- gaseous SnMe2, name: dimethyltin: binary-encounter-Bethe (BEB) theory on Hartree-Fock orbitals with an ωB97M-V threshold (remark: not checked against measurements) total cross section for ionization by electron impact at 8 eV 0.00533 Å², total cross section for ionization by electron impact at 10 eV 0.690 Å², total cross section for ionization by electron impact at 12 eV 1.56 Å², total cross section for ionization by electron impact at 15 eV 2.75 Å², total cross section for ionization by electron impact at 20 eV 5.40 Å², total cross section for ionization by electron impact at 30 eV 8.58 Å²
- free-standing (101) slab of tetragonal (P42/nmc) HfO₂ with 5 cation layers, Miller indices referred to a 3.6 × 3.6 × 5.2 Å cell, 3 NH₃ adsorbed per 45 Å² surface cell on each side: r2SCAN on r2SCAN+rVV10 geometries (remark: not checked against measurements; it may have no barrier to the lower form; only metastable) surface energy per unit area (mean of both faces, relative to the crystal and free NH3 at 0 K) 0.3 J m-2, relative energy ΔE taking the bulk m-phase (P21/c) and isolated NH₃ at 0 K as zero 230.7 meV per cation, reaction energy per NH₃ taken up by the bare film (negative if exothermic) -0.946 eV
- gaseous Si(NMe2)3(OH), name: tris(dimethylamino)(hydroxy)silane: ωB97M-V without VV10//ωB97X-D3(BJ) molecular dipole moment 1.24 D
- surface reaction CH₃NC_ads → CH₃N_ads + C_ads at the Al-terminated (100) surface of RuAl: harmonic transition-state theory on rev-vdW-DF2 (remark: this method missed its lab check on barriers) log10 of the forward rate constant in s⁻¹ at 200 °C 0.2, log10 of the forward rate constant in s⁻¹ at 300 °C 2.5, log10 of the forward rate constant in s⁻¹ at 400 °C 4.2, log10 of the reverse rate coefficient in s⁻¹ per surface site at 300 °C, for unit coverages of the reacting species 6.1
- polar o-Hf₀.₅Zr₀.₅O₂ with 12.5% of the cations replaced by Ti, (001) film, 0% biaxial strain, one Hf₁₄Zr₁₄Ti₄O₆₄ SQS: r2SCAN+rVV10 mean Bader charge on Ti atoms 2.36 e, mean Bader charge on Hf atoms 2.73 e, mean Bader charge on Zr atoms 2.69 e, mean Bader charge on O atoms -1.33 e
- second intermediate in the aqueous cleavage of the Ge-O bond of GeF3-OSiH3 (a cluster model of SiGe's oxide) by OH⁻, 3 further explicit waters, etchant at 1 mol/L, associative path; at this point: adduct: B3LYP-D4/C-PCM Ge–O(leaving group) distance 1.838 Å
- bare β-Ga2O3(010), C atom (in C5HF6O2; bonded to O and 2 C, and to O of the surface) of reacted hexafluoroacetylacetone (enol) (split into C5HF6O2 (on Ga and O) and H (on O)), coverage 0.73 per nm²: r2SCAN+rVV10 (remark: the surface is metastable, as it has a lower form; other products may be lower) r(C-O) 1.35 Å, C–C bond length 1.56 Å, carbon–oxygen bond distance to the surface 1.49 Å, vertical distance above the highest heavy atom of the adsorbate-free surface 1.4 Å
- Ni on the Co site at the Σ11 (113)[11̄0] symmetric tilt grain boundary of fluorite-structured CoSi₂, 1.07 solute atoms/nm²: GGA-PBEsol (remark: not checked against measurements; the solute's site lies off the boundary plane) segregation energy from the same sort of site in bulk CoSi₂ (negative if bound) at the most stable site 0.10 eV
- OSG (SiCOH) with a Si-CH₂-Si to Si-O-Si ratio of 1:3 (Si₃₂C₁₆O₄₈H₃₂ cell), reaction Si-O + HF → Si-F + H-O of one molecule with one Si-O bond, at a typical Si–O–Si linkage of 144°, breaking bond 1.63 Å, target Si bonded to 4 O, leaving O to 2 Si: r2SCAN+rVV10 (remark: the glass is a bond-switching model) zero-point shift in the energy of the molecular precursor state at the bond (free gas and empty glass as reference) 0.07 eV, ZPE correction to the reaction energy (from the gas-phase molecule and pristine glass) 0.11 eV
- wurtzite zinc oxide, manganese at the zinc position: HSE (remark: less sure for a partly filled d or f shell; a charge may not be stable; the host's gap may be too narrow; this method missed its lab check) transition level ε(2+/+) measured from the VBM 0.19 eV, transition level ε(2+/+) measured down from the CBM 2.35 eV
- bare Ru(0001), reaction RuO4 → RuO3* + O* at a full inhibitor layer of trimethylamine (bound by NMe3 → C3H8N* + ½ H2; 3.2 per nm²), less one molecule per cell,, 1.57 nm² cell, gas at 10 Pa: transition-state theory on r2SCAN+rVV10 (remark: not checked against measurements; an unconfirmed saddle; with estimated vibrations) log10 of the site-normalized net reaction rate in s⁻¹ at 150 °C, with competing channels neglected 4.3, log10 of the site-normalized net reaction rate in s⁻¹ at 250 °C, with competing channels neglected 4.3, log10 of the site-normalized net reaction rate in s⁻¹ at 350 °C, with competing channels neglected 4.2
- polar o-ZrO₂ with 6.25% of the cations replaced by Ge, in-plane cell vectors of the polar phase's (111) plane scaled by +2% biaxial strain, own orientation of lowest energy, one special quasi-random Zr₃₀Ge₂O₆₄ cell: r²SCAN (remark: not checked against measurements; the best-oriented polar phase is strongly distorted) theoretical E_gap (counting any defect levels) 4.4 eV
- clean (110)-oriented NiAl surface, surface Al atom (bonded to 6 Ni and 4 Al, and to S of the adsorbate; level with the adsorbate-free surface's top heavy atom; one of 2 alike) beside reacted COS (split into CO (on Ni) and S (on Al and Ni)), surface concentration Γ = 1.08 nm⁻²: r2SCAN on r2SCAN+rVV10 geometries (remark: other products may be lower) ground-state QTAIM charge of Al 1.67 e, q_Bader(Al) with the core hole (hole charge included) 0.21 e, range of initial-state Al 2p3/2 core-level shifts among like atoms (max − min) 0.07 eV
- InGaZnO₄ (amorphous, quench rate = 270 K/ps), Zn atom (bonded to 3 O and 1 H; to 4 O without the defect; 1.76 Å from the defect) at an O vacancy holding one H (charge -1; as H on metal; the missing O was bonded to 1 In, 1 Ga and 2 Zn; nearest metals Zn at 1.8 Å, In at 2.0 Å, Ga at 2.2 Å, Zn at 2.3 Å and In at 3.4 Å): r²SCAN (remark: not checked against measurements; a learned potential made the glass; it may ionize in a larger cell; metals trap two of the electrons, and in HSE06 such forms are almost never as stable as charge +1; includes a lasting rearrangement of the glass; without the cell's charged background, about 0.2 eV higher per unit of positive charge; with the core hole its sign may differ) initial-state Zn 1s binding energy relative to the average for zinc in the defect-free film 0.39 eV, initial-state chemical shift of the Zn 1s XPS binding energy from the same atom's defect-free value 0.05 eV
- HI* on W(110): RPBE//rev-vdW-DF2 (remark: the same calculation in rev-vdW-DF2 missed its lab check on binding energies) harmonic Gibbs free energy of adsorption at 10 Pa and 200 °C 0.84 eV, harmonic Gibbs free energy of adsorption at 10 Pa and 300 °C 1.06 eV, harmonic Gibbs free energy of adsorption at 10 Pa and 400 °C 1.28 eV
- isolated neutral Ar–Pb atom pair, pair energy minus the sum of the isolated-atom energies, lowest state found: scalar-relativistic PBE0 (remark: not checked against measurements; lacks spin-orbit coupling, which matters here) interatomic potential energy U(r) at r = 1.6 Å 19.57 eV, interatomic potential energy U(r) at r = 1.8 Å 9.432 eV, interatomic potential energy U(r) at r = 2 Å 4.501 eV, interatomic potential energy U(r) at r = 2.2 Å 2.093 eV, interatomic potential energy U(r) at r = 2.4 Å 0.926 eV, interatomic potential energy U(r) at r = 2.6 Å 0.374 eV
- the gas-phase dissociative electron attachment e⁻ + SiFClI2 → SiFClI + I⁻: CCSD(T)//ωB97X-D3(BJ) (remark: not checked against measurements) reaction threshold energy from thermochemistry at 0 K 0.11 eV
- amorphous hydrogenated silicon with 10 at.% hydrogen content (simulated as H₁₂Si₁₀₈), reaction Si-H + HF → Si-F + H2 of one molecule with one Si-H bond, at one 1.5 Å bond picked as typical, with the attacked Si bonded to H at 1.50, Si at 2.35, Si at 2.36 and Si at 2.36 Å, and the leaving H to 1 Si, in the product: r2SCAN+rVV10 (remark: a learned potential made the glass) Bader charge on the attacked Si atom 0.70 e, Bader charge on the F atom of the molecule -0.90 e
- amorphous In-Zn mixed oxide with a molar In-to-Zn ratio of 1:1, Zn atom (bonded to 4 O; 3.51 Å from the defect) at interstitial H (charge -1; as a hydroxyl; nearest metals In at 2.6 Å, Zn at 2.6 Å, In at 2.6 Å, Zn at 2.7 Å and In at 2.9 Å): r²SCAN (remark: not checked against measurements; a learned potential made the glass; it may ionize in a larger cell; metals trap two of the electrons, and in HSE06 such forms are almost never as stable as charge +1; without the cell's charged background, about 0.2 eV higher per unit of positive charge; with the core hole its sign may differ) initial-state Zn 1s binding energy relative to the average for zinc in the defect-free film -0.06 eV, initial-state chemical shift of the Zn 1s XPS binding energy from the same atom's defect-free value -0.05 eV
- otherwise H-passivated Si(001)-(2×1) surface, band of the antisymmetric N-H stretch of NH2 bonded to Ge (one mode per cell) at the reacting site after the step NH3(g) → NH2* + H* (at the two atoms of one dimer (bare Ge and bare Ge)), computational cell 2.4 nm² in area: r2SCAN+rVV10 (remark: the product may have lower forms) mean bond length ⟨r⟩ of the stretching bonds 1.014 Å, Cartesian interatomic force constant along the bond 41.5 eV/Å²
- m-zirconia, fluorine interstitial, N↑ − N↓ equivalent to 2 μB at q = +1 and 1 μB at q = 0, higher-lying local minimum at q = 0: DD-r2SCAN (remark: the same atoms are lower as another defect) total mass-weighted distortion ΔQ (+1/0) 3.05 amu^½ Å, maximum atomic displacement between charge states +1 and 0 0.41 Å
- Si dangling bond with mixed back-bonding (two O, one Si) near SiO₂-covered Si(001), model 2, 0.9 Å into the amorphous SiO2 from interface 1, total charge -1, reaction: Si-H + H in a bond of the channel → bare Si + H2: HISS (remark: one path at one site in one model; the bonds that change differ from those named; an end point may not be fully relaxed; the path dips below its end; the same calculation in HSE06 missed its lab check) energy of the final state relative to the neutral dangling bond alone, H2 in the gas and an electron at the conduction edge of Si 0.98 eV
- a 5-atom Cu cluster on α-cristobalite SiO2(101) with 4.9 F per nm², unreacted with the surface: GGA-PBEsol (remark: the same calculation in r2SCAN+rVV10 missed its lab check; the program warned about an electronic state) energy of the heaped or upright form less the flat-lying form -0.22 eV
- hcp cobalt, substitutional tin impurity: RPBE (remark: this method missed its lab check) hydrostatic strain-induced shift in formation energy at ΔV/V = -1.5% 165 meV, hydrostatic strain-induced shift in formation energy at ΔV/V = +1.5% -161 meV, change in defect formation energy at -2% biaxial strain in the (001) plane 300 meV, change in defect formation energy at +2% biaxial strain in the (001) plane -301 meV, change in defect formation energy at -1% strain under uniaxial stress along [100] 41 meV, change in defect formation energy at +1% strain under uniaxial stress along [100] -43 meV